Computed values

When the neutral V_Tl defect in orthorhombic Tl2Au4S3 (#59) (36-atom cell) is calculated with PBE0, the theoretical gap between filled and empty levels is 0.000 eV.

When the Hg_Ag defect in monoclinic AgH3NBr (#11) (1 in 8) is calculated with DD-PBE0, the theoretical gap between filled and empty levels is 1.886 eV, the net spin moment of the cell is 1 μB and the largest spin moment on one atom is 0.252 μB.

When the neutral V_Sn defect (site 4 of 6) in trigonal Sn6GeSi5 (#156) (36-atom cell) is calculated with HSE (remark: doubtful: the moment doesn't fit the electron count, so bands are partly filled on this k-mesh), the theoretical gap between filled and empty levels is 0.000 eV, the net spin moment of the cell is 1.478 μB and the largest spin moment on one atom is 0.108 μB.

We ran HSE on the S_Te defect (site 2 of 5) in triclinic Hg5ZnSeTe5 (#1) (1 in 15) and found that its theoretical gap between filled and empty levels is 0.082 eV.

When tetragonal Cu3VS4 (#121) is calculated with LDA, the theoretical gap between filled and empty levels is 0.000 eV.

When Co substituting for Si in Bi4Si3O12 (I-43d) (1 in 6) is calculated with DD-r²SCANH, the theoretical gap between filled and empty levels is 3.373 eV, the net spin moment of the cell is 5 μB and the largest spin moment on one atom is 3.299 μB.

We ran r²SCAN0 on the Te_Cl defect in tetragonal LiAgCl2 (#115) (1 in 16) and found that its theoretical gap between filled and empty levels is 2.471 eV, its net spin moment of the cell is 1 μB and its largest spin moment on one atom is 0.447 μB.

We ran r²SCAN0 on the Cr_Si defect in wurtzite-stannite MgCu2SiS4 (1 in 4) and found that its theoretical gap between filled and empty levels is 1.951 eV, its net spin moment of the cell is 2 μB and its largest spin moment on one atom is 2.681 μB.

We ran HSE on Al substituting for Sn in AgBiSnS4 (Imma) (1 in 4) (remark: doubtful: the run may have ended in a false, metastable or unconverged electronic or spin state) and found that its theoretical gap between filled and empty levels is 0.000 eV.

When Ge substituting for Ga (next to 4 Sb) in In2Ga2PSb3 (Amm2) (1 in 8) is calculated with SCAN+rVV10, the theoretical gap between filled and empty levels is 0.000 eV.

When the neutral As_Sb defect in tetragonal In4PAs2Sb (#111) (32-atom cell) is calculated with GGA-PBEsol, the theoretical gap between filled and empty levels is 0.048 eV.

We ran r²SCAN+D4 on the neutral V_As defect (site 1 of 3) in orthorhombic InGaAsSb (#25) (24-atom cell) and found that its theoretical gap between filled and empty levels is 0.000 eV.

When the Lu_Sn defect in kesterite Cu2ZnSnSe4 (#82) (1 in 4) is calculated with HSE, the theoretical gap between filled and empty levels is 0.000 eV.

We ran r²SCAN0 on a neutral Te-on-Pb antisite (next to 6 Se) in Pb8SSe6Te (Cmmm) (32-atom cell) (remark: doubtful: the moment doesn't fit the electron count, so bands are partly filled on this k-mesh) and found that its theoretical gap between filled and empty levels is 0.000 eV, its net spin moment of the cell is 1 μB and its largest spin moment on one atom is 0.523 μB.

We ran GGA-PBEsol on rhombohedral Zn7S4Te3 (#160) (remark: doubtful: it relaxed to a cell whose proportions differ from the given one's by over 8%) and found that its theoretical gap between filled and empty levels is 0.147 eV.

When rhombohedral Cd2AlBiO6 (#146) is calculated with DD-r²SCANH, the theoretical gap between filled and empty levels is 2.820 eV.

When the neutral Pb_Po defect in rock-salt PbPo (32-atom cell) is calculated with TPSS, the theoretical gap between filled and empty levels is 0.000 eV.

We ran r²SCAN+rVV10 on the neutral C_S defect (next to 3 Sc and 3 Y) in trigonal YSc3C2S2 (#156) (32-atom cell) and found that its theoretical gap between filled and empty levels is 0.000 eV.

When tetragonal BeCu2SnTe4 (#82) is calculated with PBEsol+D3(BJ), the theoretical gap between filled and empty levels is 0.000 eV.

When tetragonal RbZn4As3 (#123) is calculated with MS2, the theoretical gap between filled and empty levels is 0.000 eV.

When the neutral V_Zn defect (site 1 of 2) in tetragonal MgCdZn2O4 (#82) (32-atom cell) is calculated with r²SCAN+rVV10, the theoretical gap between filled and empty levels is 0.596 eV.

We ran r²SCAN+rVV10 on Fe substituting for Mn in quadruple perovskite CaCu3Mn4O12 (Im-3) (25% Fe) and found that its theoretical gap between filled and empty levels is 0.000 eV.

We ran r²SCAN+D3(BJ) on the Sb_Se defect (site 3 of 5) in trigonal TiSn4Se10 (#164) (2.5% Sb) and found that its theoretical gap between filled and empty levels is 0.000 eV.

We ran HSE on the Ca_Ti defect in D019 Ti3Al (1 in 18) and found that its theoretical gap between filled and empty levels is 0.000 eV.

We ran GGA-PBEsol on the Te_As defect in monoclinic InAsS (#11) (1 in 8) and found that its theoretical gap between filled and empty levels is 0.000 eV.

We ran GAM on rhombohedral InGa5BAs7 (#160) and found that its theoretical gap between filled and empty levels is 0.000 eV.

When Ag substituting for Pd in ZrPdAs (P63/mmc) (1 in 12) is calculated with HSE, the theoretical gap between filled and empty levels is 0.000 eV.

When H substituting for O in NiO (Fm-3m) (1 in 16) is calculated with r²SCANh (remark: not the ground state; doubtful: the cell's symmetry or starting geometry may have kept it from a lower structure), the theoretical gap between filled and empty levels is 0.000 eV.

When the neutral Se_S defect (site 2 of 9) in triclinic Sn8Ge2S9Se (#1) (40-atom cell) is calculated with r²SCAN (remark: doubtful: the k-points may have missed a band edge, or a crossing of bands), the theoretical gap between filled and empty levels is 0.154 eV.

We ran vdW-DF-C09 on the B_C defect (site 1 of 4) in monoclinic Ge11SiC4 (#6) (1 in 8) and found that its theoretical gap between filled and empty levels is 0.000 eV.

When tetragonal Hg3ZnSe4 (#121) is calculated with BLYP+D3, the theoretical gap between filled and empty levels is 0.000 eV.

We ran mBEEF on orthorhombic Li7AuN2 (#65) and found that its theoretical gap between filled and empty levels is 0.177 eV.